DFT results

Sr6P2ON [C2/m]; r²SCAN+rVV10; resistivity times mean free path along worst axis 38.3 ×10⁻¹⁶ Ω m²
RuP3 [P-1]; r²SCAN shifted to the HSE06 gap; refractive index at 589 nm (at 29° from a) 4.01; refractive index at 589 nm (at 39° from c) 4.25; refractive index at 589 nm (at 19° from b) 4.33
Ca2AgAu3Ge4 [P-4m2]; r²SCAN; volume 21 Å³ per atom
ZrNiAuAl [P63mc]; r²SCAN; bulk modulus 157 GPa
KSmP2S7 [P21/c]; r²SCAN (remark: 4f levels left out); calculated band gap 3.0 eV
Cu9Ga2Ge [P4/mmm]; r²SCAN; bulk modulus 147 GPa
Sc4In2O9 [P-3c1]; r²SCAN; electron effective mass 0.54 electron masses
Ba2AlSbTe5 [Cmc21]; r²SCAN+rVV10; bulk modulus 34 GPa